crystal	system	method	remark	nuclear quadrupole coupling constant C_Q of ¹⁷O [MHz]
amorphous InGaZnO4 with a low mass density of 5.53 g cm⁻³	O atom (bonded to 2 In and 1 Ga; 2.76 Å from the defect) at an O vacancy holding one H (charge +1; as H on metal; the missing O was bonded to 3 In and 1 Ga; nearest metals Ga at 1.9 Å, In at 2.5 Å, In at 2.5 Å, In at 2.6 Å and Ga at 3.3 Å)	LAK on r²SCAN geometries	such values missed their lab check; a learned potential made the glass	6.22
non-crystalline In–Ga–Zn oxide with [In]:[Ga]:[Zn] = 4:2:3	O atom (bonded to 1 In, 1 Ga and 2 Zn; 2.89 Å from the defect) at an O vacancy holding two H (charge +2; as one H on metal and a hydroxyl; the missing O was bonded to 4 In; nearest metals In at 2.1 Å, In at 2.3 Å, In at 2.6 Å, In at 2.6 Å and In at 3.3 Å)	LAK on r²SCAN geometries	such values missed their lab check; a learned potential made the glass	-2.44